Compound; Space group; Method; Result
C6H10Cl2N4; P2_1/c, No. 14; r2SCAN+rVV10; "electron effective mass along [010] 0.80 m₀; conduction-band effective mass at 2° from the a axis 2.7 m₀"
Hg3TeS2F6; P-3m1; r2SCAN+rVV10; "electron mass m* in the basal (ab) plane 1.6 m₀; electron effective mass along [001] 1.8 m₀"
PbIn2ThTe4; P2/m, No. 10; r2SCAN+rVV10; "electron effective mass along [010] 0.39 m₀; electron effective mass along [101] 2.1 m₀; electron effective mass along a direction 3° from [10−1] 44 m₀"
C10H10Cl2N2; C2/c, No. 15; r2SCAN+rVV10; "me* at 9° from the (100) plane normal 6.8 m₀; electron effective mass along [010] 7.3 m₀; conduction-band effective mass at 9° from the c axis 14 m₀"
CsLiReCl6; P312, No. 149; r2SCAN+rVV10; "electron mass m* in the basal (ab) plane 9.8 m₀; electron effective mass along [001] 28 m₀"
NaCr2CmO8; I-4m2; r2SCAN; "electron mass m* in the basal (ab) plane 1.3 m₀; electron effective mass along [001] 1.3 m₀"
FeVAsO6; P4_2nm, No. 102; r2SCAN+U; electron mass m* in the basal (ab) plane 4.8 m₀
CdZnNi2F8; Cmmm, No. 65; r2SCAN+U; "electron effective mass along [001] 0.47 m₀; electron effective mass along [010] 0.50 m₀; electron effective mass along the a axis 0.50 m₀"